{"compound": "a-Ga-Zn-O (cation ratio Ga:Zn = 1:5)", "system": "O atom (of a hydroxyl; neighbours Ga at 1.93 Å (which has 4 O), Zn at 2.07 Å (4 O), Zn at 2.31 Å (5 O); H at 0.969 Å; 0.97 Å from the defect) at interstitial H (charge +1; as a hydroxyl; nearest metals Ga at 2.5 Å, Zn at 2.6 Å, Zn at 2.9 Å, Zn at 2.9 Å and Zn at 3.0 Å), spectrum broadened by 1 eV, photon energies calibrated using the experimental ZnO peak", "method": "r2SCAN with a full core hole", "remark": "not checked against measurements; a learned potential made the glass", "absolute height of the 1st of 2 peaks in the oxygen K-edge absorption spectrum [Mb]": 1.38, "oxygen K-edge photoabsorption cross section at peak 2 of 2 [Mb]": 0.82}
{"compound": "a-In-Ga-O (cation ratio In:Ga = 1:2)", "system": "O atom (neighbours Ga at 1.88 Å (which has 4 O), Ga at 1.93 Å (4 O), In at 2.12 Å (6 O); 2.1 Å from the defect) at an O vacancy (charge +2; the missing O was bonded to 3 In and 1 Ga; nearest metals Ga at 2.3 Å, In at 2.3 Å, In at 2.4 Å, In at 2.7 Å and Ga at 2.9 Å), spectrum broadened by 1 eV, photon energies calibrated using the experimental ZnO peak", "method": "r2SCAN with a full core hole", "remark": "not checked against measurements; a learned potential made the glass", "absolute height of the 1st of 2 peaks in the oxygen K-edge absorption spectrum [Mb]": 1.27, "oxygen K-edge photoabsorption cross section at peak 2 of 2 [Mb]": 0.83}
{"compound": "amorphous In-Ga oxide (In:Ga = 1:5)", "system": "O atom (neighbours Ga at 1.84 Å (which has 4 O), Ga at 1.86 Å (4 O), In at 2.15 Å (5 O)), defect-free, quenched sample 6, 1 eV broadening, energy scale calibrated to ZnO's measured peak", "method": "r2SCAN with half a core hole", "remark": "not checked against measurements; a learned potential made the glass", "absolute height of the 1st of 2 peaks in the oxygen K-edge absorption spectrum [Mb]": 1.17, "oxygen K-edge photoabsorption cross section at peak 2 of 2 [Mb]": 1.10}
{"compound": "a-Ga-Zn-O (cation ratio Ga:Zn = 2:1)", "system": "O atom (neighbours Ga at 1.84 Å (which has 4 O), Ga at 1.95 Å (3 O), Zn at 2.03 Å (4 O), Zn at 2.38 Å (5 O); 3.26 Å from the defect) at an O vacancy (charge 0; the missing O was bonded to 2 Ga and 1 Zn; nearest metals Ga at 1.5 Å, Ga at 1.5 Å, Zn at 2.3 Å, Ga at 2.9 Å and Ga at 3.3 Å), spectrum broadened by 1 eV, photon energies calibrated using the experimental ZnO peak", "method": "r2SCAN with a full core hole", "remark": "not checked against measurements; a learned potential made the glass", "absolute height of the 1st of 2 peaks in the oxygen K-edge absorption spectrum [Mb]": 1.03, "oxygen K-edge photoabsorption cross section at peak 2 of 2 [Mb]": 0.87}
{"compound": "amorphous indium gallium zinc oxide with an atomic ratio of In:Ga:Zn = 3:2:1", "system": "O atom (neighbours Ga at 1.79 Å (which has 4 O), Zn at 1.99 Å (5 O), In at 2.17 Å (6 O); 3.92 Å from the defect) at an O vacancy (charge 0; the missing O was bonded to 2 In, 1 Ga and 1 Zn; nearest metals In at 1.7 Å, Ga at 1.8 Å, Zn at 2.2 Å, In at 2.4 Å and In at 3.4 Å), spectrum broadened by 1 eV, photon energies calibrated using the experimental ZnO peak", "method": "r2SCAN with half a core hole", "remark": "not checked against measurements; a learned potential made the glass", "absolute height of the 1st of 3 peaks in the oxygen K-edge absorption spectrum [Mb]": 1.06, "oxygen K-edge photoabsorption cross section at peak 2 of 3 [Mb]": 0.93, "O K-edge XAS peak height (absolute cross section, 3rd of 3 peaks) [Mb]": 0.85}
{"compound": "amorphous In-Ga oxide (In:Ga = 2:1)", "system": "O atom (neighbours Ga at 2.04 Å (which has 6 O), In at 2.12 Å (5 O), In at 2.19 Å (6 O), In at 2.26 Å (7 O)), defect-free, quenched sample 2, 1 eV broadening, energy scale calibrated to ZnO's measured peak", "method": "LAK with a full core hole on r2SCAN geometries", "remark": "not checked against measurements; a learned potential made the glass", "absolute height of the 1st of 3 peaks in the oxygen K-edge absorption spectrum [Mb]": 1.25, "oxygen K-edge photoabsorption cross section at peak 2 of 3 [Mb]": 0.70, "O K-edge XAS peak height (absolute cross section, 3rd of 3 peaks) [Mb]": 0.65}
{"compound": "a-Ga-Zn-O (cation ratio Ga:Zn = 5:1)", "system": "O atom (neighbours Ga at 1.83 Å (which has 4 O), Ga at 1.92 Å (5 O), Ga at 2.05 Å (5 O)), undefected host, quenched structure no. 6, broadening width 1 eV, energies corrected to reproduce the experimental peak in ZnO", "method": "r2SCAN with a full core hole", "remark": "not checked against measurements; a learned potential made the glass", "absolute height of the 1st of 3 peaks in the oxygen K-edge absorption spectrum [Mb]": 1.29, "oxygen K-edge photoabsorption cross section at peak 2 of 3 [Mb]": 0.56, "O K-edge XAS peak height (absolute cross section, 3rd of 3 peaks) [Mb]": 0.57}
{"compound": "a-In-Zn-O (cation ratio In:Zn = 2:1)", "system": "O atom (neighbours In at 2.10 Å (which has 5 O), In at 2.11 Å (3 O), In at 2.29 Å (6 O); 2.41 Å from the defect) at an O vacancy (charge 0; the missing O was bonded to 4 In; nearest metals In at 1.7 Å, In at 2.4 Å, In at 2.5 Å, In at 2.8 Å and Zn at 3.7 Å), spectrum broadened by 1 eV, photon energies calibrated using the experimental ZnO peak", "method": "LAK with a full core hole on r2SCAN geometries", "remark": "not checked against measurements; a learned potential made the glass; includes a lasting rearrangement of the glass", "absolute height of the 1st of 4 peaks in the oxygen K-edge absorption spectrum [Mb]": 0.32, "oxygen K-edge photoabsorption cross section at peak 2 of 4 [Mb]": 0.79, "O K-edge XAS peak height (absolute cross section, 3rd of 4 peaks) [Mb]": 0.78, "cross section at the 4th of 4 maxima in the O K-edge XANES [Mb]": 0.36}
{"compound": "amorphous indium gallium zinc oxide with an atomic ratio of In:Ga:Zn = 1:2:1", "system": "mean spectrum of 8 random O atoms, undefected host, quenched structure no. 5, broadening width 1 eV, energies corrected to reproduce the experimental peak in ZnO", "method": "r2SCAN with half a core hole", "remark": "not checked against measurements; a learned potential made the glass", "maximum cross section σ_max of the sole O K-edge absorption peak [Mb]": 1.06}
{"compound": "a-InGaZnO₄ (low density, 4.75 g/cc)", "system": "O atom (neighbours Zn at 1.89 Å (which has 3 O), Zn at 1.96 Å (4 O), Zn at 2.00 Å (4 O), Zn at 2.04 Å (4 O); 2.74 Å from the defect) at an O vacancy (charge +2; the missing O was bonded to 1 In and 3 Zn; nearest metals Zn at 2.0 Å, Zn at 2.5 Å, In at 2.5 Å, Zn at 2.9 Å and Zn at 3.2 Å), spectrum broadened by 1 eV, photon energies calibrated using the experimental ZnO peak", "method": "LAK with a full core hole on r2SCAN geometries", "remark": "not checked against measurements; a learned potential made the glass", "absolute height of the 1st of 3 peaks in the oxygen K-edge absorption spectrum [Mb]": 0.85, "oxygen K-edge photoabsorption cross section at peak 2 of 3 [Mb]": 0.90, "O K-edge XAS peak height (absolute cross section, 3rd of 3 peaks) [Mb]": 0.39}
{"compound": "a-Ga-Zn-O (cation ratio Ga:Zn = 1:2)", "system": "O atom (neighbours Zn at 1.91 Å (which has 4 O), Zn at 1.94 Å (4 O), Zn at 1.96 Å (4 O), Ga at 2.05 Å (4 O)), undefected host, quenched structure no. 7, broadening width 1 eV, energies corrected to reproduce the experimental peak in ZnO", "method": "r2SCAN with half a core hole", "remark": "not checked against measurements; a learned potential made the glass", "absolute height of the 1st of 3 peaks in the oxygen K-edge absorption spectrum [Mb]": 1.14, "oxygen K-edge photoabsorption cross section at peak 2 of 3 [Mb]": 1.14, "O K-edge XAS peak height (absolute cross section, 3rd of 3 peaks) [Mb]": 0.53}
{"compound": "amorphous Ga-Zn oxide (Ga:Zn = 1:1)", "system": "O atom (neighbours Ga at 1.80 Å (which has 4 O), Ga at 1.88 Å (4 O), Zn at 1.95 Å (5 O)), defect-free, quenched sample 4, 1 eV broadening, energy scale calibrated to ZnO's measured peak", "method": "LAK with a full core hole on r2SCAN geometries", "remark": "not checked against measurements; a learned potential made the glass", "absolute height of the 1st of 4 peaks in the oxygen K-edge absorption spectrum [Mb]": 1.16, "oxygen K-edge photoabsorption cross section at peak 2 of 4 [Mb]": 0.99, "O K-edge XAS peak height (absolute cross section, 3rd of 4 peaks) [Mb]": 0.72, "cross section at the 4th of 4 maxima in the O K-edge XANES [Mb]": 0.47}
{"compound": "amorphous indium gallium zinc oxide with an atomic ratio of In:Ga:Zn = 2:1:1", "system": "O atom (neighbours Ga at 1.85 Å (which has 4 O), Zn at 1.99 Å (4 O), In at 2.12 Å (6 O), In at 2.33 Å (5 O)), undefected host, quenched structure no. 5, broadening width 1 eV, energies corrected to reproduce the experimental peak in ZnO", "method": "LAK with a full core hole on r2SCAN geometries", "remark": "not checked against measurements; a learned potential made the glass", "absolute height of the 1st of 2 peaks in the oxygen K-edge absorption spectrum [Mb]": 1.07, "oxygen K-edge photoabsorption cross section at peak 2 of 2 [Mb]": 0.91}
{"compound": "amorphous indium gallium zinc oxide with an atomic ratio of In:Ga:Zn = 2:1:3", "system": "O atom (neighbours Zn at 1.95 Å (which has 4 O), Zn at 1.96 Å (4 O), Ga at 1.98 Å (5 O), Zn at 2.09 Å (5 O)), undefected host, quenched structure no. 7, broadening width 1 eV, energies corrected to reproduce the experimental peak in ZnO", "method": "LAK with a full core hole on r2SCAN geometries", "remark": "not checked against measurements; a learned potential made the glass", "absolute height of the 1st of 6 peaks in the oxygen K-edge absorption spectrum [Mb]": 0.80, "oxygen K-edge photoabsorption cross section at peak 2 of 6 [Mb]": 0.77, "O K-edge XAS peak height (absolute cross section, 3rd of 6 peaks) [Mb]": 0.73, "cross section at the 4th of 6 maxima in the O K-edge XANES [Mb]": 0.63, "cross section at the 5th of 6 maxima in the O K-edge XANES [Mb]": 0.61, "cross section at the 6th of 6 maxima in the O K-edge XANES [Mb]": 0.59}
{"compound": "a-In-Ga-O (cation ratio In:Ga = 1:1)", "system": "O atom (neighbours In at 2.15 Å (which has 5 O), In at 2.15 Å (6 O), In at 2.15 Å (5 O)), undefected host, quenched structure no. 6, broadening width 1 eV, energies corrected to reproduce the experimental peak in ZnO", "method": "r2SCAN with a full core hole", "remark": "not checked against measurements; a learned potential made the glass", "absolute height of the 1st of 3 peaks in the oxygen K-edge absorption spectrum [Mb]": 1.22, "oxygen K-edge photoabsorption cross section at peak 2 of 3 [Mb]": 0.83, "O K-edge XAS peak height (absolute cross section, 3rd of 3 peaks) [Mb]": 0.66}
{"compound": "amorphous indium gallium zinc oxide with an atomic ratio of In:Ga:Zn = 5:1:6", "system": "O atom (neighbours In at 2.06 Å (which has 6 O), In at 2.08 Å (5 O), In at 2.14 Å (6 O); 3.62 Å from the defect) at an O vacancy (charge 0; the missing O was bonded to 4 Zn; nearest metals Zn at 1.5 Å, Zn at 1.6 Å, Zn at 1.7 Å, Zn at 2.9 Å and Zn at 3.2 Å), spectrum broadened by 1 eV, photon energies calibrated using the experimental ZnO peak", "method": "r2SCAN with half a core hole", "remark": "not checked against measurements; a learned potential made the glass", "absolute height of the 1st of 2 peaks in the oxygen K-edge absorption spectrum [Mb]": 1.25, "oxygen K-edge photoabsorption cross section at peak 2 of 2 [Mb]": 0.90}